{"compound": "Ba2ThCu2S5", "space_group": "C2/m", "system": "(010) surface, 8.1 Å film", "method": "r2SCAN meta-GGA", "electron affinity χ [eV]": 2.7}
{"compound": "ordered Mg₀.₁₂₅Zn₀.₈₇₅Se₀.₁₂₅Te₀.₈₇₅", "space_group": "Pmm2, No. 25", "method": "DFT (PBEsol)", "electron effective mass [m₀]": 0.10}
{"compound": "(110) Ni₃Co surface", "space_group": "P4/mmm, No. 123", "system": "t_film = 6.9 Å", "method": "DFT (PBEsol)", "vacuum work function [eV]": 5.0}
{"compound": "Y4Ag3Zn", "space_group": "P4/mmm", "method": "vdW-DF2", "remark": "doubtful: it includes the strain energy of another functional's geometry", "ΔEf [eV/atom]": -0.4}
{"compound": "Mo₂W₃Ta₂", "space_group": "C2/m, No. 12", "system": "V(W)× (8-fold site), supercell of 28 atoms", "method": "HISS", "electronic density of states near the Fermi level (within about 0.4 eV) [states/eV per atom]": 0.452}
{"compound": "GaScMgS₄", "space_group": "Imma, No. 74", "system": "P(S) (next to 1 Ga, 1 Mg and 2 Sc), 1/16 substitution", "method": "vdW-DF2", "net spin magnetisation per cell [μ_B]": 1.046, "maximum local spin moment [μ_B]": 0.322}
{"compound": "Al₆Zn₂Sr", "space_group": "P4/mmm, No. 123", "system": "Ba(Sr), 1/4 substitution", "method": "DFT (PBEsol)", "remark": "doubtful", "electronic density of states near the Fermi level (within about 0.4 eV) [states/eV per atom]": 0.427}
{"compound": "SnGe3O8", "space_group": "P2/m", "system": "Ga substituting for Sn, 1 in 4", "method": "r2SCAN+D3(BJ)", "energy of substitution [eV]": 1.0}
{"compound": "TiNiSb", "space_group": "F-43m", "system": "Pb substituting for Sb, 1 in 8", "method": "r2SCAN meta-GGA", "electronic density of states near the Fermi level (within about 0.4 eV) [states/eV per atom]": 1.096}
{"compound": "(010) AlY₄Cl₅ surface", "space_group": "C2/m, No. 12", "system": "t_film = 7.5 Å", "method": "HSE06 hybrid DFT", "remark": "doubtful: it includes the strain energy of another functional's geometry", "surface energy [J/m²]": 0.6}
{"compound": "(101̄0) AlCu₂Ba surface", "space_group": "R3̄m, No. 166", "system": "t_film = 6.2 Å", "method": "DFT (PBEsol)", "calculated electronic band gap [eV]": 0.0}
{"compound": "AuNa₃K₂O₄", "space_group": "C2/m, No. 12", "system": "V(Na)× (site 1 of 2), supercell of 30 atoms", "method": "HSE06 hybrid DFT", "calculated maximum bandgap in the neighbourhood of the Fermi energy [eV]": 2.669, "calculated gap between the highest occupied and lowest unoccupied levels [eV]": 0.028, "net spin magnetisation per cell [μ_B]": 1, "maximum local spin moment [μ_B]": 0.169}
{"compound": "MgZn2O3", "space_group": "P21/m", "system": "Li substituting for Zn (site 2 of 2), 1 in 8", "method": "HSE06 hybrid DFT", "remark": "doubtful: it includes the strain energy of another functional's geometry", "energy of substitution [eV]": 1.0}
{"compound": "CrP", "space_group": "I4₁md, No. 109", "method": "DFT (PBEsol)", "electronic density of states near the Fermi level (within about 0.2 eV) [states/eV per atom]": 0.963, "average band velocity magnitude at EF [10⁵ m/s]": 2.294}
{"compound": "SrAu3", "space_group": "R-3m", "system": "(11-20) surface, 7.0 Å film", "method": "r2SCAN+SOC", "vacuum work function [eV]": 4.0}
{"compound": "Ga₄CoCa", "space_group": "Cmcm, No. 63", "method": "TASK", "electronic density of states near the Fermi level (within about 0.4 eV) [states/eV per atom]": 0.453}